Computed values

With r2SCAN meta-GGA, we obtain for W4Mo3 in I4/mmm, No. 139 a nearest-neighbour Mo–Mo distance of 2.73 Å and a W–Mo nearest-neighbor distance of 2.74 Å.